First-principles data

1. CH3OH* decomposition to CH2OH* + H* over Mo/N-terminated β-Mo2N(001): RPBE//rev-vdW-DF2 (remark: not checked against measurements; the program warned about an electronic state) reaction energy with each species adsorbed separately 0.09 eV
2. cyclo[C(CHCH3)CHCHCHCHCH]_ads → cyclo[C(CHCH2)CHCHCHCHCH]_ads + H_ads at the molybdenum (321) surface: r2SCAN+rVV10//rev-vdW-DF2 (remark: the same calculation in rev-vdW-DF2 missed its lab check) activation barrier relative to the adsorbed reactant 0.34 eV
3. gas-phase dissociative ionization e⁻ + BMe3(NH3) → BMe2(NH3)⁺ + CH3 + 2 e⁻: PBE0-D3(BJ)//ωB97X-D3(BJ) (remark: not checked against measurements) thermodynamic energy threshold E_thr at 0 K 8.61 eV
4. zinc oxide, O_i, charge +1, C1 symmetry, local vibrational mode: the only one, mainly a stretch of O-O: r2SCAN meta-GGA (remark: its lab check passed, but had no case like this; a nearby empty level may soften the modes too much) harmonic vibrational frequency 1015 cm⁻¹, ω_harm (¹⁶O→¹⁸O at defect O) 986 cm⁻¹, ω_harm (¹⁶O → ¹⁸O at an O 1.36 Å from the defect O) 987 cm⁻¹
5. the gas-phase reaction BiMe2(NHMe) → BiMe2 + NHMe: a collision-limit estimate on r2SCAN-D4//PBE0-D3(BJ) (remark: not checked against measurements) common logarithm of an upper bound on the high-pressure-limit rate constant in s⁻¹ at 200 °C -1.7, common logarithm of an upper bound on the high-pressure-limit rate constant in s⁻¹ at 300 °C 1.8, common logarithm of an upper bound on the high-pressure-limit rate constant in s⁻¹ at 400 °C 4.3
6. polar orthorhombic (Pca21) Hf0.5Zr0.5O2 with Mg on 6.25% of the cation sites and compensating vacancies on 3.12% of the O sites, (001) film at +2% biaxial strain, one quasi-random Hf15Zr15Mg2O62 cell: DFT-LDA (remark: not checked against measurements) cell parameter a 5.270 Å, cell length b 5.102 Å, c 4.967 Å
7. non-crystalline Al2SiO5, reaction Al-O + H2O → Al-OH + H-O of one molecule with one Al-O bond, at one 1.87 Å bond picked as typical, with the attacked Al bonded to 5 O, and the leaving O to 4 Al at angles of 84°, 123° and 138° to the bond: r2SCAN on r2SCAN+rVV10 geometries (remark: barely checked against measurements; a learned potential made the glass; probably about 0.2 eV too low, to judge by coupled cluster on molecules; the search is unsure in glasses with a metal; the highest of 2 saddles) transition state energy ETS (referenced to the free gas and pristine glass) 1.92 eV
8. an O vacancy in amorphous In2O3, mean over samples: HSE06 (relaxed in HSE06) + transition-state theory with r2SCAN prefactors (remark: a learned potential made the glass; not checked against measurements) defect diffusivity at 100 °C in charge state +2, as log10(D in cm²/s) -16.6, defect diffusivity at 200 °C in charge state +2, as log10(D in cm²/s) -13.4, defect diffusivity at 300 °C in charge state +2, as log10(D in cm²/s) -11.3, defect diffusivity at 400 °C in charge state +2, as log10(D in cm²/s) -9.8